DFT results

- K₂NaIrH₆ [Fm3̄m], Ti incorporated on the Ir sublattice, 1 in 4: HSE06 hybrid DFT calculated energy gap between occupied and unoccupied states 2.706 eV, net spin magnetization integrated over the cell 1 Bohr magnetons, maximum local spin moment 0.858 Bohr magnetons
- Ge8S3SeTe4 [P1], neutral Te vacancy (site 3 of 4), 32-atom cell: HSE06 hybrid DFT calculated energy gap between occupied and unoccupied states 0.064 eV
- KMgH₉C₂O₁₀ [P1̄], neutral O self-interstitial, 46-atom cell: DD-r2SCANH calculated energy gap between occupied and unoccupied states 7.617 eV, net spin magnetization integrated over the cell 2 Bohr magnetons, maximum local spin moment 1.755 Bohr magnetons
- WMo₃S₂Te₆ [P3m1], Bi incorporated on the Te sublattice (site 5 of 6), 1 in 18: HSE06 hybrid DFT calculated energy gap between occupied and unoccupied states 0.000 eV